Simulation summary

According to HSE06, a neutral Nb-on-Al antisite defect (Nb_Al) (site 3 of 6) in Ta2NbNi3Al6 (space group Cm, no. 8) (36-atom cell, from the pure elements) (remark: doubtful: it includes the strain energy of another functional's geometry) has an E_f of -0.2 eV. According to r²SCAN+rVV10, neutral H in an interstitial position (H_i) in Hf3SnSe8 (space group P2/m, no. 10) (24-atom cell, from the pure elements) (remark: doubtful: it includes the strain energy of another functional's geometry) has an E_f of 0.5 eV. At the HSE06 level, a neutral Cu self-interstitial (Cu_i) in AuCuSn2 (space group P1, no. 1) (24-atom cell, from the pure elements) (remark: doubtful: it includes the strain energy of another functional's geometry) shows an E_f of 0.1 eV. At the optB88-vdW level, a neutral Te vacancy in BaTe (space group Pm-3m) (32-atom cell, Ba-rich) shows an E_f of 0.1 eV. According to PET-OMat-S (machine-learned potential), a neutral Sn vacancy (V_Sn) in Ni3InSn2 (space group P6/mmm, no. 191) (36-atom cell, from the pure elements) has an E_f of 1.9 eV. According to r²SCAN+rVV10, a neutral Co-on-Se antisite defect (Co_Se) in Co3C2Se2O10 (space group C2/m, no. 12) (34-atom cell, from the pure elements) has an E_f of 1.2 eV. At the LDA level, a neutral Fe-on-Co antisite defect (Fe_Co) (next to 4 Co, 2 Fe, 2 Mn and 4 Ni) in MnFe2Co3Ni6 (space group P2/m, no. 10) (24-atom cell, from the pure elements) (remark: doubtful: it includes the strain energy of another functional's geometry) shows an E_f of 0.2 eV. According to PBEsol, a neutral Br vacancy (V_Br) (4-fold site) in Na2SnBr4 (space group Cmmm, no. 65) (28-atom cell, from the pure elements) has an E_f of 2.9 eV. At the SOGGA level, neutral N in an interstitial position (N_i) in WRh3 (space group C2/m, no. 12) (32-atom cell, Rh-rich) (remark: doubtful: it includes the strain energy of another functional's geometry) shows an E_f of 0.6 eV. According to r²SCAN, a neutral Al vacancy in SrAl2S4 (space group Cccm) (28-atom cell, from the pure elements) has an E_f of 6.0 eV. According to r²SCAN, a neutral La self-interstitial (La_i) in MgLa2Rh4Si3 (space group P-4m2, no. 115) (30-atom cell, from the pure elements) has an E_f of 3.7 eV. According to r²SCAN, a neutral As vacancy (V_As) (next to 4 Ga) in InGa2AsSb2 (space group Pm, no. 6) (24-atom cell, from the pure elements) has an E_f of 3.0 eV. According to r²SCAN, a neutral C vacancy (V_C) (site 1 of 2) in Ti5NbC2N4 (space group P3m1, no. 156) (48-atom cell, from the pure elements) (remark: doubtful: the cells may differ in a second way, such as a distortion that only some of them made, so their differences needn't come from the stated change) has an E_f of 1.3 eV. At the BEEF-vdW level, a neutral Ta vacancy (V_Ta) in ZrTi2TaGe2 (space group P4mm, no. 99) (24-atom cell, from the pure elements) (remark: doubtful: it includes the strain energy of another functional's geometry) shows an E_f of 2.7 eV. According to r²SCAN, a neutral W vacancy (V_W) (next to 9 Nb and 5 W) in Nb4W3 (space group P1, no. 1) (35-atom cell, W-rich) has an E_f of 3.4 eV. According to HSE06, a neutral Ga self-interstitial (Ga_i) in CsFeGaF6 (space group P312, no. 149) (27-atom cell, from the pure elements) (remark: doubtful: it includes the strain energy of another functional's geometry) has an E_f of 3.7 eV.